Calculated properties

- antipolar orthorhombic (Pbca) HfO2 with La on 6.25% of the cation sites and compensating vacancies on 1.56% of the O sites, clamped to the polar phase's (111) plane at +2% biaxial strain, in its own lowest orientation, one quasi-random Hf30La2O63 cell: HSE06 on r²SCAN+rVV10 geometries (remark: not checked against measurements) energy relative to the polar Pca21 film -10.3 meV per formula unit
- Pca2₁ Hf0.5Zr0.5O2, epitaxial constraint: polar phase (011), biaxial strain +2%, orientation of lowest energy for this phase, 1 SQS, Hf16Zr16O64: HSE06 on r²SCAN+rVV10 geometries (remark: not checked against measurements) energy relative to the polar Pca21 film 0.0 meV per formula unit
- antipolar orthorhombic (Pbca) ZrO2 with Ga on 6.25% of the cation sites and compensating vacancies on 1.56% of the O sites, clamped to the polar phase's (111) plane at -1% biaxial strain, in its own lowest orientation, one quasi-random Zr30Ga2O63 cell: DFT (LDA) (remark: not checked against measurements; the polar phase is strongly distorted) energy relative to the polar Pca21 film 1.3 meV per formula unit
- polar o-Hf0.5Zr0.5O2 with 6.25% of the cations replaced by Ca and 3.12% of the O sites left vacant as compensation, epitaxial constraint: polar phase (111), biaxial strain -2%, orientation of lowest energy for this phase, 1 SQS, Hf15Zr15Ca2O62: DFT (LDA) (remark: not checked against measurements) energy relative to the polar Pca21 film 0.0 meV per formula unit
- antipolar Pbca-Hf0.5Zr0.5O2 with 3.12% of the host cations replaced by barium and 1.56% of the oxygen sites left vacant to compensate, epitaxial constraint: polar phase (001), biaxial strain +2%, orientation of lowest energy for this phase, 1 SQS, Zr16Hf15BaO63: r²SCAN+rVV10 (remark: not checked against measurements) energy relative to the polar Pca21 film -30.9 meV per formula unit
- antipolar orthorhombic (Pbca) HfO2 with La on 6.25% of the cation sites and Nb on 6.25% of the cation sites, clamped to the polar phase's (001) plane at 0% biaxial strain, in its own lowest orientation, one quasi-random Hf28La2Nb2O64 cell: r²SCAN+rVV10 (remark: not checked against measurements) energy relative to the polar Pca21 film -15.5 meV per formula unit
- ZrO2:Zn (3.12 cat%) in the monoclinic P21/c phase with compensating V_O on 1.56% of sites, epitaxial constraint: polar phase (001), biaxial strain 0%, orientation of lowest energy for this phase, 1 SQS, Zr31ZnO63: DFT-r2SCAN (remark: not checked against measurements) energy relative to the polar Pca21 film -42.6 meV per formula unit